compound, system, functional, remark, result
originally adsorbate-free (111) facet of bixbyite In₂O₃ after an uptake of 5.1 HF per nm², 1.78 nm^2 surface supercell, HSE06//r2SCAN+rVV10, "a rebuilt layer, which a real surface needn't reach", E_VBM − E_vac for the upper half of the slab -7.70 eV; conduction band edge of the slab's upper half on the absolute (vacuum) scale -4.83 eV
"reactant complex (RC) for TiCl₄ + HN(CH₃)₂ → Ti(N(CH₃)₂)Cl₃ + HCl (protolysis, gas phase)", spin multiplicity 1, ωB97X-D3(BJ), -, Ti–Cl separation for the bond that undergoes scission in the reaction 2.20 Å; Mayer bond index of the Ti-Cl bond that the reaction cleaves 1.10; H–N separation for the bond that undergoes scission in the reaction 1.02 Å; Mayer bond index of the H-N bond that the reaction cleaves 0.94; titanium–nitrogen distance for the bond that the reaction forms 2.30 Å; Ti-N Mayer bond order (bond formed by the reaction) 0.42
"hydroxylated α-cristobalite SiO₂(101) (single silanols, 4.9 OH/nm²)", "Cl atom (in Cl3HOW; bonded to W; one of 2 alike) of the adsorbed product of the step O-WCl4* + H2O → O-WCl3(OH)* + HCl (earlier: WCl5 binds at O-H and loses Cl as HCl), adsorbed at an areal density of 0.61/nm²", r2SCAN on r2SCAN+rVV10 geometries, the product may have lower forms, "ground-state Bader charge of Cl -0.47 e; net Bader charge of the core-ionized chlorine atom, core-hole charge included 0.13 e; number of electrons gained by the adsorbate on core-hole formation from Bader analysis, which overestimates the charge transfer 0.20"
unsupported (0001) slab of corundum-type α-Ga₂O₃ (space group R-3c) containing 4 cation layers, "5.0 x 5.0 x 13.4 Å reference cell for hkl, uncovered surfaces", r2SCAN+rVV10, not checked against measurements, "surface stress component parallel to the 4.99 Å lattice vector (positive = tensile) -2.97 N/m; surface stress f_⊥ (perpendicular to the 4.99 Å cell edge, positive for tension) -2.97 N/m; surface shear stress magnitude along the 4.99 Å cell vector 0.00 N/m"
dissociation of adsorbed CHNH₂ into adsorbed CNH₂ and H on the Co/Si-terminated CoSi(100) surface, -, harmonic transition-state theory on optB88-vdW//rev-vdW-DF2, the same calculation in rev-vdW-DF2 missed its lab check on barriers, "log10 of the rate constant of the forward reaction in s⁻¹ at 200 °C 5.1; log10 of the rate constant of the forward reaction in s⁻¹ at 300 °C 6.6; log10 of the rate constant of the forward reaction in s⁻¹ at 400 °C 7.7; lg(k_rev/s⁻¹) at 300 °C, site-normalised, unit coverages 10.5"
germanium-doped GaAs (F-43m) with a dopant concentration of 8.1×10²⁰ atoms/cm³ (3.7% of the gallium replaced), "neutral dopants arranged periodically, fixed undoped r2SCAN cell, without spin-orbit interaction", HSE06 on r2SCAN geometries, not checked against measurements, Fermi level relative to the conduction band minimum of the undoped host at the same electron concentration with a jellium background 0.777 eV
low-density amorphous structure of InGaZnO₄ at 4.75 grams per cubic centimetre, "O atom (bonded to 2 In and 2 Zn; 3.79 Å from the defect) at an O vacancy holding two H (charge +2; as one H on metal and a hydroxyl; the missing O was bonded to 2 In, 1 Ga and 1 Zn; nearest metals Zn at 2.0 Å, Ga at 2.1 Å, In at 2.6 Å, In at 2.7 Å and Ga at 3.3 Å)", r²SCAN, "not checked against measurements; a learned potential made the glass; without the cell's charged background, about 0.2 eV higher per unit of positive charge; with the core hole its sign may differ", O 1s BE shift (initial state only) vs. mean O BE of the defect-free film 0.23 eV; initial-state oxygen 1s core-electron binding energy minus that of the same atom without the defect 0.42 eV
beta-Si₃N₄, "Zn on the Si site (ZnSi), defects of charge -2 at 1×10²⁰ cm⁻³, no scattering by free electrons or holes, mean over crystal directions", PBEsol (partly with r2SCAN force constants) + T-matrix and Boltzmann transport, the same calculation in r2SCAN missed its lab check on dopants that give free carriers; the defect's scattering is probably a little low; may not be converged in the phonon mesh; this method makes the pure crystal's conductivity far too high, lattice contribution to the thermal conductivity at 200 K 90.0 W/m-K; lattice contribution to the thermal conductivity at 400 K 51.6 W/m-K; lattice contribution to the thermal conductivity at 600 K 37.7 W/m-K
a-In-Zn-O (cation ratio In:Zn = 5:1), "O atom (neighbours Zn at 2.06 Å (which has 5 O), In at 2.15 Å (5 O), In at 2.24 Å (6 O), In at 2.40 Å (5 O); 3.84 Å from the defect) at an O vacancy (charge 0; the missing O was bonded to 4 In; nearest metals In at 1.8 Å, In at 2.0 Å, In at 2.8 Å, In at 2.8 Å and In at 3.7 Å)", r²SCAN, such values missed their lab check; a learned potential made the glass; the structure isn't a minimum in HSE06; it may ionize in a larger cell; includes a lasting rearrangement of the glass, ¹⁷O QCC (C_Q) -0.65 MHz; electric field gradient asymmetry parameter 0.89
gas-phase dissociative ionization e⁻ + SnMe3(NSi2H6) → SnMe3 + NSi2H6⁺ (rearranged) + 2 e⁻, -, ωB97M-V//ωB97X-D3(BJ), not checked against measurements, thermodynamic threshold (T = 0 K) 9.51 eV
gaseous WHF, name: fluorohydridotungsten, PBE0-D3(BJ)//ωB97X-D3(BJ), not checked against measurements; a ground state's spin is unsure, EA_ad 1.00 eV; anion vertical detachment energy 1.15 eV
indium-doped Si₃Ge (P-4m2) with [In_Ge] = 1.5×10²¹ cm⁻³ (12.5% of that sublattice), "long-range-ordered alloy, regularly spaced neutral dopants, constrained to the pristine r2SCAN cell, no SO coupling", LAK on r2SCAN geometries, the same calculation in HSE06 missed its lab check, "hole optical effective mass along c from the rigid bands of the pristine host at equal carrier density 0.390 m_e; m_opt,⊥c of the pristine host under rigid-band hole doping to the same carrier concentration 0.388 m_e"
Si dangling bond back-bonded to two N and one O near the Si₄O₅N₂/Si(001) interface, "1.9 Å into the amorphous Si4O5N2 from interface 1, total charge 0, reaction: Si-H + H2O → Si-OH + H2", r2SCAN+rVV10, one path at one site in one model; not checked against measurements, forward energy barrier 1.81 eV; E_TS − E_FS 2.41 eV; reaction energy -0.61 eV
gaseous PCl2(NEtMe), name: dichloro(ethylmethylamino)phosphine, ωB97M-V//ωB97X-D3(BJ), the ion is at best metastable, E(cation//cation) − E(cation//neutral) -0.70 eV
wurtzite GaN alloyed with Y at 50% of the cation sites, "cell relaxed to zero stress, single Ga₂₄Y₂₄N₄₈ SQS, all units switched together via the layered hexagonal phase", r2SCAN+rVV10, -, "½ΔP on switching, c-axis component 82.8 μC cm⁻²; mean anion displacement between the two polarization states, relative to the cations 0.955 Å; path-averaged effective charge of an anion -3.10 e"
amorphous In-Ga-Zn oxide (In:Ga:Zn = 5:1:6), "In atom (with a share of the trapped electrons; neighbours O at 2.15, 2.19, 2.30 and 2.46 Å; nearest metal Zn at 2.64 Å; 4.89 Å from the defect) at interstitial H (charge -1; as a hydroxyl; nearest metals Zn at 2.1 Å, In at 2.4 Å, Zn at 2.5 Å, Zn at 2.6 Å and Zn at 2.9 Å)", r²SCAN, "not checked against measurements; a learned potential made the glass; the structure isn't a minimum in HSE06; it may ionize in a larger cell; metals trap two of the electrons, and in HSE06 such forms are almost never as stable as charge +1; includes a lasting rearrangement of the glass; without the cell's charged background, about 0.2 eV higher per unit of positive charge; with the core hole its sign may differ", In 1s BE shift (initial state only) vs. mean In BE of the defect-free film 0.00 eV; initial-state indium 1s core-electron binding energy minus that of the same atom without the defect -0.08 eV
bare C54-TiSi2(001), "surface Ti atom (bonded to 8 Si, and to C of the adsorbate; 0.1 Å above the adsorbate-free surface's top heavy atom) beside intact adsorbed MgCp2, coverage 0.64 per nm²", r2SCAN ΔSCF on r2SCAN+rVV10 geometries, "its lab check passed, but had no case like this; the thin slab distorts; the surface is metastable, as it has a lower form; partly dissociated, with a bond stretched by over 18%", binding energy offset of the titanium 2p3/2 photoemission peak from the substrate's own peak 0.73 eV; initial-state contribution to the Ti 2p3/2 core-level shift relative to the substrate peak 1.07 eV; Ti 2p3/2 final-state shift vs. the substrate line -0.34 eV
amorphous In-Ga-Zn oxide (In:Ga:Zn = 2:1:1), "O atom (bonded to 1 In, 1 Ga and 1 Zn; 3.30 Å from the defect) at interstitial H (charge -1; as a hydroxyl; nearest metals Ga at 2.4 Å, In at 2.7 Å, In at 2.9 Å, Zn at 2.9 Å and In at 3.1 Å)", r²SCAN, "not checked against measurements; a learned potential made the glass; the structure isn't a minimum in HSE06; it may ionize in a larger cell; metals trap two of the electrons, and in HSE06 such forms are almost never as stable as charge +1; includes a lasting rearrangement of the glass; without the cell's charged background, about 0.2 eV higher per unit of positive charge; with the core hole its sign may differ", O 1s BE shift (initial state only) vs. mean O BE of the defect-free film -0.07 eV; initial-state oxygen 1s core-electron binding energy minus that of the same atom without the defect -0.21 eV
pre-reaction complex of the gas-phase ligand exchange RhCl(PF₃)₂ + SiH₃N(CH₃)₂ → Rh(N(CH₃)₂)(PF₃)₂ + SiH₃Cl, spin multiplicity 1, PBE0-D3(BJ)//ωB97X-D3(BJ), not checked against measurements, relative enthalpy at 298 K (vs. separated reactants) -118.5 kJ mol⁻¹
amorphous indium gallium zinc oxide with an atomic ratio of In:Ga:Zn = 4:1:1, "O atom (bonded to 3 In and 1 Zn; 3.09 Å from the defect) at an O vacancy (charge +2; the missing O was bonded to 3 In and 1 Zn; nearest metals In at 2.4 Å, In at 2.6 Å, Zn at 2.6 Å, In at 2.7 Å and In at 3.3 Å)", HSE06 on r2SCAN geometries, such values missed their lab check; a learned potential made the glass, ¹⁷O QCC (C_Q) 4.43 MHz
"Al₃Sc (L12, Cu3Au structure type), Σ5 (310)[001] symmetric tilt GB, Ru on Sc site", area per solute atom of 1.06 nm², RPBE, not checked against measurements; the solute relaxes over 1 Å off that site, energy of the solute at its most stable segregation site minus that on a substitutional site in bulk Al₃Sc -0.95 eV
amorphous indium gallium zinc oxide with an atomic ratio of In:Ga:Zn = 4:2:3, "In atom (bonded to 5 O; 3.10 Å from the defect) at interstitial H (charge +1; as a hydroxyl; nearest metals Zn at 2.5 Å, In at 2.6 Å, In at 2.9 Å, In at 3.1 Å and Ga at 3.2 Å)", HSE06 on r2SCAN geometries, "such values missed their lab check, which had only other elements; a learned potential made the glass", C_Q (e²qQ/h) of ¹¹⁵In -350 MHz
"Zn+Ti co-substituted AlN in the zinc blende structure (cation site fractions: Zn 16.7%, Ti 16.7%)", "0 GPa, Al₃₂Zn₈Ti₈N₄₈ quasirandom supercell, single configuration", r2SCAN+rVV10, not checked against measurements, unit-cell edge length a 4.435 Å
isolated system of one neutral krypton atom and one neutral palladium atom, "ΔE = E_pair − ΣE_atom, lowest electronic state identified", scalar-relativistic ωB97M-V, not checked against measurements, E_int at R = 0.3 Å 10031.7 eV; E_int at R = 0.35 Å 6769.2 eV; E_int at R = 0.4 Å 4805.0 eV; E_int at R = 0.45 Å 3397.4 eV; E_int at R = 0.5 Å 2430.3 eV; E_int at R = 0.6 Å 1351.8 eV
intermediate complex in the ligand exchange SiBr₄ + AlH(CH₃)₂ → SiHBr₃ + Al(CH₃)₂Br in the gas phase, "spin multiplicity 1, containing both the breaking and the forming bonds", ωB97X-D3(BJ), -, "S − ΣS(free reactants) at 298 K, 1 bar -164.6 J/(mol K); r(Si–Al) for the extra bond linking the two reactants 2.91 Å; Mayer bond order (MBO) of the additional Si–Al bond linking the reactants 0.15; overall charge on the first reactant's atoms by Hirshfeld (stockholder) partitioning -0.04 e"
amorphous HfSiO4, "reaction Hf-O + HCl → Hf-Cl + H-O of one molecule with one Hf-O bond, at one 2.24 Å bond picked as typical, with the attacked Hf bonded to 6 O, and the leaving O to 1 Si and 2 Hf at angles of 104° and 127° to the bond, in the product", r2SCAN+rVV10, a learned potential made the glass; other bonds change too; the molecule splits at another bond first; the attacked bond doesn't fully break, Bader atomic charge Q of the attacked hafnium centre 2.60 e; AIM charge on the departing oxygen atom -1.48 e; net atomic charge of the molecule's Cl from Bader analysis -0.65 e; transferred-H Bader charge 0.69 e
SiH₃Br surface species on a Mo₃Si(110) slab with silicon termination, -, rev-vdW-DF2, "some starts fell apart, so it may be short-lived", smallest bond length between Si of the adsorbate and Mo of the surface 2.60 Å; shortest silicon-silicon bond from adsorbate to surface 2.70 Å; smallest bond length between H of the adsorbate and Mo of the surface 1.82 Å; length of the longest Si-H bond within the adsorbed species 1.71 Å; intra-adsorbate Si–Br bond length 2.33 Å
silicon dangling bond with three oxygen back bonds near the interface between SiO₂ and Si(001) (model 3), "3.6 Å deep in a-SiO₂, measured from interface 2", HISS, one site in one model; the same calculation in HSE06 missed its lab check, defect effective U parameter centered on charge state 0 1.99 eV
antipolar orthorhombic Pbca Hf₀.₅Zr₀.₅O₂ with an aluminum cation fraction of 6.25% and a compensating oxygen-vacancy concentration of 1.56% of O sites, "ε_xx = ε_yy = -1% referred to the polar phase's (111) plane, this phase's own lowest-energy orientation, one SQS realization, Hf₁₅Zr₁₅Al₂O₆₃", LDA, not checked against measurements, energy relative to the polar orthorhombic Pca2_1 film -2.6 meV per formula unit
adsorbate-free Mo(110), "F atom (bonded to C; F-C 1.34 Å; one of 3 alike) of intact adsorbed hexafluoroacetylacetone (enol), adsorbed at an areal density of 0.89/nm²", r2SCAN ΔSCF on r2SCAN+rVV10 geometries, "its lab check passed, but had no case like this", Fermi-referenced F 1s XPS binding energy calibrated to a single measured peak 687.69 eV
amorphous Al₂O₃ with 7.2 OH/nm², "reaction [C4H9O3P]H* + MoOCl4 → [C4H9O3P]MoOCl3* + HCl at a full inhibitor layer of butylphosphonic acid (bound by BuPO3H2 + OH* → PC4H10O3* + H2O; 5.4 per nm²), less one molecule per cell,, supercell area 1.11 nm², p_gas = 10 Pa", transition-state theory on HSE06-D3(BJ)//r2SCAN+rVV10, not checked against measurements; one patch of a glass that a learned potential made; the reference layer relaxed to a lower form; the slab has a lower form; with estimated vibrations, "E_a(from adsorbed state, 400 °C) in the Arrhenius rate law 1.23 eV; log10 of the rate constant from the adsorbed state in s⁻¹ at 400 °C 2.8; log10 of the reactive sticking coefficient at 400 °C -7.2"
an O vacancy in amorphous In-Ga-Zn oxide (In:Ga:Zn = 10:1:1), 177-atom sample no. 7, HISS, a learned potential made the glass; not checked against measurements, "trap depth below E_C of the (+2/0) level, with the energetically preferred site taken for each charge -0.04 eV"